DFT results

According to PBEsol ΔSCF on r2SCAN geometries, a C atom occupying a S lattice site (CS) in 2H-MoS2 (2H polytype, at the measured lattice, charge 0, atom: Mo with 1 C at 2.02 Å and 5 S at 2.41 to 2.44 Å, 2.0 Å from the defect) (remark: such values missed their lab check, which had only other elements) has a core-level Mo 3d binding-energy shift (relative to the perfect crystal) of -0.16 eV.